Simulation summary

Crystal & Case & Functional & Remark & Result \\
\hline
(100) silicon with a 2×1 dimer reconstruction and every dimer atom singly F-terminated & etch step (*Si)2SiF2 + Cl2(g) → (*Si)SiClF2 + *SiCl (Cl2 breaking the Si-Si back bond; once the site has reacted with 1 F2), lateral cell size: 1.18 nm² & HSE06-D3(BJ)//r2SCAN+rVV10 & its k-points omit Γ, so the gap may be too wide; the molecule's second half may instead land elsewhere or escape & computed energy gap Eg of the thin slab with its surface states after reaction, before product desorption 2.06 eV \\
α-cristobalite SiO2(101) with a single-silanol density of 4.9 nm⁻² & reaction O-Al(OH)(OiPr)* + H2O → O-Al(OH)2* + iPrOH (co-reactant's ligand exchange; following O-H* + AlMe2(OiPr) → O-AlMe(OiPr)* + CH4 and then O-AlMe(OiPr)* + H2O → O-Al(OH)(OiPr)* + CH4; the grafted Al is bonded to one O and one OH of the surface), computational cell spanning 1.63 nm^2 & HSE06-D3(BJ)//r2SCAN+rVV10 & - & computed band gap of the thin slab before the reaction step (surface states included) 6.49 eV; vacuum-aligned highest occupied eigenvalue of the initial slab -7.70 eV; slab LUMO energy relative to vacuum before the reaction step -1.21 eV; computed HOMO–LUMO gap of the thin slab at the TS (including surface states) 7.25 eV; computed band gap of the thin slab after the reaction step (surface states included, any gas-phase product removed) 7.02 eV; post-reaction HOMO level of the slab relative to E_vac (any gaseous by-product removed) -8.38 eV \\